{"compound": "NdBi2O4Cl", "space_group": "P4/mmm", "method": "DFT (r2SCAN)", "mean electron mass [m_e]": 0.30}
{"compound": "monoclinic Tl2NdSmS4", "space_group": "P2/m", "method": "r2SCAN+rVV10", "mean electron mass [m_e]": 0.95}
{"compound": "rhombohedral K4In3RuO8", "space_group": "R-3m", "method": "DFT (r2SCAN)", "mean electron mass [m_e]": 8.90}
{"compound": "orthorhombic Cs2Mg3GeAs4", "space_group": "C222", "method": "r2SCAN+rVV10", "mean electron mass [m_e]": 0.46}
{"compound": "C6H18Cl2MnN18O4", "space_group": "P3", "method": "r2SCAN+rVV10", "mean electron mass [m_e]": 21.00}
{"compound": "GeOSe", "space_group": "P-4", "method": "DFT (r2SCAN)", "mean electron mass [m_e]": 0.40}
{"compound": "monoclinic BiI2Br", "space_group": "C2/m", "method": "r2SCAN+rVV10", "mean electron mass [m_e]": 0.60}
{"compound": "CsRu(PO4)2", "space_group": "P-3", "method": "DFT (r2SCAN)", "mean electron mass [m_e]": 2.50}
{"compound": "monoclinic Sr3CeNp2N6", "space_group": "C2/m", "method": "DFT (r2SCAN)", "mean electron mass [m_e]": 1.30}
{"compound": "tetragonal BaAg2F8", "space_group": "I-4", "method": "DFT (r2SCAN)", "mean electron mass [m_e]": 15.00}
{"compound": "CsKFe2S4", "space_group": "C2", "method": "r2SCAN+rVV10", "mean electron mass [m_e]": 4.80}
{"compound": "BaBiSe2F", "space_group": "P4/nmm", "method": "r2SCAN+rVV10", "mean electron mass [m_e]": 0.18}